First-principles data

Compound & Symmetry & Theory & First-neighbor distance r(La–Mg) [Å] & Distance between nearest lanthanum atoms [Å] & First-neighbor distance r(Ba–Mg) [Å] \\
\hline
tetragonal BaLa$_{2}$Mg & P4mm & r2SCAN meta-GGA & 3.43 & 3.66 & 3.76 \\